## alpha-alumina (space group R-3c), Mg substituting for Al complexed with N substituting for O, charge -1, spin 1/2, about C1 symmetry, nucleus: Al with 5 O at 1.88 to 1.97 Å and 1 N at 1.96 Å, 1.96 Å from the atom with the most spin
DD-PBE0 on HSE06 geometries results
remark: the isotropic part lacks core polarization
isotropic ²⁷Al hyperfine coupling a: -14.9 MHz
axial ²⁷Al hyperfine coupling b (A∥ = a + 2b): 1.58 MHz

## fluorinated (-111) facet of m-HfO2 (θ_F = 18.3 nm⁻²), surface F atom (bonded to 2 Hf; 3.1 Å below the adsorbate-free surface's top heavy atom) beside intact adsorbed MgCp2, at a coverage of 0.76/nm²
PBEsol ΔSCF on r²SCAN+rVV10 geometries results
remark: its lab check passed, but had no case like this; the surface is metastable, as it has a lower form; partly dissociated, with a bond stretched by over 18%; a bond of the surface opens
core-level F 1s binding energy (from the vacuum level of the adsorbate-free surface, calibrated to one measured line): 693.15 eV

## cubic Sc2O3 (space group Ia-3), vacancy of Sc next to interstitial H, charge -2, C1 symmetry, atom: the defect's H, with 1 O as neighbours
r2SCAN results
distance H···O (to the nearest acceptor that the O-H faces): 1.93 Å
distance O···O (to the nearest acceptor that the O-H faces): 2.81 Å
angle O-H···O (to the nearest acceptor that the O-H faces): 147 degrees

## H2PO4⁻-assisted Si–O hydrolysis step in the aqueous etching of SiO2 (modeled by the Si(OSiH3)3-OH cluster), 1 M etchant, 3 more waters treated explicitly, associative channel
LC-ωPBE-D3(BJ)/SMD//B3LYP-D4 results
remark: this method missed its lab check; the change with temperature is unreliable
log10 of the Eyring rate per bond in s⁻¹ (80 °C, 1 mol/L of etchant): 2.4
log10 of the Eyring rate per bond in s⁻¹ (160 °C, 1 mol/L of etchant): 2.4

## cubic indium oxide, Mo substituting for In complexed with an O self-interstitial, charge 0, spin 1/2, on the In site with 6 O at a mean 2.19 Å, about C1 symmetry, nucleus: In with 6 O at 2.13 to 2.31 Å, 3.31 Å from the atom with the most spin
r²SCAN on HSE06 geometries results
remark: the isotropic part lacks core polarization
isotropic ¹¹⁵In hyperfine coupling a: 250 MHz
axial ¹¹⁵In hyperfine coupling b (A∥ = a + 2b): 4.68 MHz

## MgO (space group Fm-3m), Ga on Mg's site next to Ga on Mg's site, charge -1, spin 1/2, about C2h symmetry, nucleus: O with 5 Mg at 2.01 to 2.11 Å, 2.44 Å from the atom with the most spin, mean of 2 alike
r²SCAN on HSE06 geometries results
remark: this charge is never the stable one; in a test radical the isotropic part was over 25% off the all-electron value
isotropic ¹⁷O hyperfine coupling a: -58.9 MHz
axial ¹⁷O hyperfine coupling b (A∥ = a + 2b): -7.19 MHz

## beta-Ga2O3 (space group C2/m), Li on Ga's site next to N on O's site, charge 0, spin 1/2, on the O site with 3 Ga at a mean 1.91 Å and the Ga site with 6 O at a mean 2.00 Å, about C1 symmetry, nucleus: Ga with 5 O at 1.94 to 2.03 Å and 1 N at 2.11 Å, 2.11 Å from the atom with the most spin
r²SCAN on HSE06 geometries results
remark: the isotropic part lacks core polarization; in a test radical the isotropic part was over 25% off the all-electron value
isotropic ⁶⁹Ga hyperfine coupling a: -63.1 MHz
axial ⁶⁹Ga hyperfine coupling b (A∥ = a + 2b): 1.04 MHz

## monoclinic zirconia (space group P21/c), Ga substituting for Zr complexed with Ta substituting for Zr, charge +1, spin 1/2, about C1 symmetry, nucleus: Zr with 7 O at 2.04 to 2.27 Å, 2.27 Å from the atom with the most spin
r²SCAN on HSE06 geometries results
remark: a lower, rearranged state exists; the isotropic part is numerically unsure by about 3 MHz; the isotropic part lacks core polarization; in a test radical the isotropic part was over 25% off the all-electron value
isotropic ⁹¹Zr hyperfine coupling a: 9.30 MHz